With WC, we obtain for cubic KBaP [F-43m] a computed direct band gap of 1.302 eV.

With MACE-MPA-0 (machine-learned potential), we obtain for La2Rh2SiGeN2 [Imma] a mean atomic volume of 17 Å³/atom.

With r2SCAN+rVV10, we obtain for tetragonal NbO (niobium monoxide) [P4/nmm] (constrained to the VO lattice) a density of electronic states g(E) within roughly 0.2 eV on either side of the Fermi level of 0.333 states/eV per atom and an average electron speed at the Fermi level of 7.373 10⁵ m/s.

Calculations on tetragonal LiCo2SbSe4 [I-42m] (-1.5% isotropic strain within the (001) plane) with r2SCAN meta-GGA yield a mean atomic volume of 22 Å³/atom.

With r2SCAN meta-GGA, we obtain for tetragonal TaNbN [P4/nmm] an elastic constant C33 of 403.8 GPa, an elastic constant C44 of 93.65 GPa, a ν_H of 0.314, a longitudinal sound velocity v_l (polycrystalline) of 5.893 km/s, a polycrystalline transverse sound velocity of 3.071 km/s and a θ_D from elastic constants of 433.8 K.

With GFN1-xTB (tight binding), we obtain for α-titanium ([0001]–[11-20] shear strain: +2.25%) a strain energy of 1.311 meV per atom and a σ_shear of 1.037 GPa.

With MACE-MPA-0 (machine-learned potential), we obtain for tetragonal YbMnIn5 [P4/mmm] a formation energy per atom of -0.2 eV atom⁻¹.

With LAK, we obtain for Hf4Rh4Sb3As [P-43m] a formation energy per atom of -1.0 eV atom⁻¹.

Calculations on tetragonal K2LiAg3V2O8 [P-4] (-1% isotropic strain within the (001) plane) with HSE06 hybrid DFT yield a computed band gap E_g of 3.3 eV.

With mBEEF, we obtain for cubic NiLiAs [F-43m] a mean atomic volume of 14 Å³/atom.

With DFT (PBEsol), we obtain for orthorhombic Sc2CoAs [Amm2] (remark: without LO-TO splitting) a highest-frequency Γ mode without LO–TO splitting of 268 cm^-1.

With PET-OMat-S (machine-learned potential), we obtain for hexagonal KPtH3 [P63/mmc] a bulk modulus B_0 of 29 GPa.

Calculations on NbRu4Al3 [Cmmm] (-1.6% biaxial strain in the (100) plane) with r2SCAN meta-GGA yield a lattice parameter a of 6.101 Å, a lattice constant b of 11.87 Å, a unit-cell parameter c of 3.011 Å, a calculated density of 8.808 g/cc, a mean NN distance of 2.596 Å and a shortest bond length from Nb to its first coordination sphere of 2.641 Å.

Calculations on θ-Al2Cu with r2SCAN meta-GGA yield a lattice parameter a of 5.987 Å, a unit-cell parameter c of 4.813 Å, a calculated density of 4.524 g/cc, a mean NN distance of 2.504 Å and a minimum distance from Cu to any other atom of 2.406 Å. Measurements on it find a = 6.063, c = 4.872 Å (CuAl2 type (tI12)) and a density of 4.27 g/cm³ (θ).

Calculations on Na2La2SbCl5 [I4/mmm] (at 1 GPa) with r2SCAN+D3(BJ) yield a mean atomic volume of 32 Å³/atom.

Calculations on hexagonal Co6BGa2 [P-62m] with vdW-DF-cx yield a computed band gap E_g of 0.0 eV.

With DFT (PBEsol), we obtain for tetragonal PdNiAu6 [I4/mmm] (+2% isotropic strain within the (001) plane) a mean atomic volume of 16 Å³/atom.

Calculations on monoclinic CdHfSiO5 [C2/c] with HSE06 hybrid DFT yield a CBM effective mass of 0.44 m_e.

With PET-OMat-S (machine-learned potential), we obtain for Zn2Pt3 [R-3m] a G_H of 41.27 GPa, an E_Hill of 113.9 GPa, an elastic constant C11 of 235.9 GPa, an elastic constant C12 of 126.0 GPa, an elastic constant C13 of 110.3 GPa and an elastic constant C33 of 261.7 GPa.

With rVV10, we obtain for triclinic C7H10Se5 [P1] (remark: without LO-TO splitting) a highest-frequency Γ mode without LO–TO splitting of 3047 cm^-1.

With DFT-LDA, we obtain for tetragonal Ba2Sc2O5 [P4/mmm] a CBM effective mass of 0.67 m_e.

With r2SCAN meta-GGA, we obtain for Na3NbO8 [I-42m] (remark: doubtful: two programs disagree under PBEsol) a linear birefringence (e-ray index minus o-ray index) of 0.050.

With WC, we obtain for trigonal PbSi3 [P3m1] a density of electronic states g(E) within roughly 0.4 eV on either side of the Fermi level of 0.201 states/eV per atom.

With PET-OMat-S (machine-learned potential), we obtain for trigonal Ta2N (ditantalum nitride) [P-31m] (+1.5% (0001) biaxial strain, out-of-plane dimension fixed) a strain energy of 11.55 meV per atom and a half-trace of the in-plane stress tensor (compression negative) of 8.730 GPa.